{"formula": "CuAu-I ordered InGaAs2", "sg": "P-4m2", "case": "Be on Ga's site, In and Ga in alternate (001) planes (the real alloy is mostly random), charge -1, atom: As with 1 Be at 2.32 Å, 1 Ga at 2.47 Å and 2 In at 2.61 Å, 2.3 Å from the defect", "xc": "r2SCAN", "As Bader charge q (ground state) [e]": -0.93, "defect-induced change in the Bader charge on arsenic [e]": -0.24}
{"formula": "gas-phase dissociative electron attachment e⁻ + CoCp(SMe2) → Co(SMe2)⁻ (rearranged) + Cp", "xc": "ωB97M-V//ωB97X-D3(BJ)", "remark": "not checked against measurements", "E_th (thermochemical, 0 K) [eV]": 1.96}
{"formula": "quartz (SiO2)", "sg": "P3221, no. 154", "case": "(S_O–S_O) defect complex, charge +1, spin 1/2, about C2 symmetry, nucleus: O with 2 Si at 1.59 to 1.63 Å, 3.17 Å from the atom with the most spin, mean of 2 alike", "xc": "DD-PBE0 on HSE06 geometries", "¹⁷O isotropic hyperfine coupling constant [MHz]": -0.72, "A_dip(¹⁷O) (A∥ = A_iso + 2A_dip) [MHz]": -0.81, "e²qQ/h for ¹⁷O [MHz]": -5.51, "spin density integrated over the atom's Voronoi cell [electrons]": 0.004}
{"formula": "Zr adatom on W(211)", "xc": "PBEsol", "remark": "the same calculation in r2SCAN+rVV10 missed its lab check on barriers", "lowest hopping diffusion barrier [eV]": 0.544, "adatom migration barrier for hopping in the second most favorable direction [eV]": 2.860, "energy barrier for the exchange mechanism with a surface atom [eV]": 2.212}